| compound | space group | method | SOC-induced valence-band spin splitting [meV] | spin-splitting coefficient α_VB [eV Å] | SOC-induced conduction-band spin splitting [meV] | CB spin-splitting coefficient α [eV Å] |
|---|---|---|---|---|---|---|
| SbAsS₃ | #62 | r2SCAN+SOC | 0.00 | 0.00 | 0.00 | 0.00 |
| Na2CeMgSe4 | P2/m | r2SCAN+SOC | 0.00 | 0.00 | 0.00 | 0.00 |
| LiUO2(AsO4)·4H2O | P4/n | r2SCAN+SOC | 0.00 | 0.00 | 0.00 | 0.00 |
| CaCeAc₂P₄ | #10 | r2SCAN+SOC | 0.00 | 0.00 | 0.00 | 0.00 |